Compound & Symmetry & Method & Result & observed \\
\hline
beryllium telluride (BeTe) & Pnma, No. 62 & HSE06+D3 & theoretical minimum direct energy gap 2.61 eV; bandgap calculated with spin–orbit coupling (SOC) 2.23 eV; crystal density 5.20 g/cm3; decomposition energy (negative if stable) 91 meV per atom & BeTe (F-43m): smallest direct gap 4.1 eV (298 K), band gap 2.8 eV; BeTe (zincblende, F-43m): density 5.09 g/cm³ (calculated (X-ray) density) \\
RaHfTe$_{3}$ & Pnma, No. 62 & HSE06 & theoretical minimum direct energy gap 0.85 eV & - \\
33R-SiC & R3m & HSE06 & theoretical minimum direct energy gap 4.61 eV; crystal density 3.24 g/cm3; decomposition energy (negative if stable) -157 meV per atom & SiC (3C, F-43m): smallest direct gap 5.8 eV (X5v-X1c critical point transition, assigned with band calculation, reflectivity); SiC (hexagonal, P63mc): density 3.16 g/cm³ \\
LiCdAlTe$_{3}$ & C222$_{1}$, No. 20 & HSE06 & theoretical minimum direct energy gap 2.68 eV; bandgap calculated with spin–orbit coupling (SOC) 2.39 eV & - \\